First-principles data

GFN1-xTB (tight binding) run on Ga5AlN6 (P3m1), +2.4% biaxial strain in the (0001) plane finished: volume = 13 Å³/atom
SevenNet-l3i5 (machine-learned potential) run on TiMo (Cmmm), -0.8% uniaxial strain along [010] (remark: without LO-TO splitting) finished: highest zone-center phonon = 225 cm-1
GGA-PBE run on VSSe, nanosheet, +0.5% biaxial strain in its plane finished: density of states within about 0.2 eV of the Fermi level = 0.569 states/eV per atom, spin polarisation near the Fermi level = -3.02 %, largest spin moment on one atom = 0.517 μB, energy relative to the unstrained cell = 0.284 meV/atom, mean in-plane stress, positive in tension = 0.402 N/m
LDA run on α-beryllium dibromide finished: calculated smallest direct gap = 4.970 eV